Zn2SrRb2Se2S2 (space group Cm) was studied in HLE16, where its average electron effective mass equals 0.45 mₑ.

Within HISS+SOC, RbNaZnS2 (space group C2/c) is found to have an average electron effective mass of 0.29 mₑ.

Within r2SCAN+D3(BJ), SnGeN2 (space group Ima2) is found to have an average electron effective mass of 0.26 mₑ.

A 2D sheet of Mo2WS4Te2 (space group Cm) (1 monolayer) was studied in rVV10, where its average electron effective mass equals 0.54 mₑ.

ZrK2Cl4Br2 (space group I4/m) was studied in DFT (r2SCAN) (remark: doubtful), where its average electron effective mass equals 2.25 mₑ.

Al5InSb2As4 (space group Pm) was studied in DFT-PBEsol, where its average electron effective mass equals 0.10 mₑ.

Y2SrF8 (space group C2) was studied in TM, where its average electron effective mass equals 0.81 mₑ.

Within GAM, Al2CaTe4 (space group P4/nbm) is found to have an average electron effective mass of 0.26 mₑ.

Within EV93, Li6AsPS2Se6 (space group Cm) is found to have an average electron effective mass of 1.31 mₑ.

Within DFT-PBEsol, BiRaO2I (space group Cmcm) is found to have an average electron effective mass of 0.52 mₑ.

Ti4N4SO (space group Cm) was studied in r2SCAN+D3(BJ), where its average electron effective mass equals 1.02 mₑ.

Within rev-vdW-DF2, HfTiSnS6 (space group P1) is found to have an average electron effective mass of 0.68 mₑ.